Crystal; System; Functional; Remark; Passivation reaction energy (negative if exothermic) exchanging atoms with α-rhombohedral B and Si (Fermi level at mid-gap of Si0.75Ge0.25) [eV]
SiO2 on Si0.75Ge0.25(001) pseudomorphic to Si; Si dangling bond (backed by two Si and one Ge, a centre of the Pb family) with B in place of the Si near the interface, 0.9 Å deep in Si0.75Ge0.25, measured from interface 1; HISS; "one site in one model; not checked against measurements"; 0.12